Formula  Space group  Method  Result
GeTe2  P-3m1  optB88-vdW  N(E) within ~0.2 eV of EF 0.640 states/eV per atom; average Fermi velocity 10.01 10⁵ m/s
rock-salt CdO  -  revTPSS  N(E) within ~0.2 eV of EF 0.255 states/eV per atom; average Fermi velocity 2.254 10⁵ m/s; energy difference ΔE with respect to the zincblende phase -127.4 meV/atom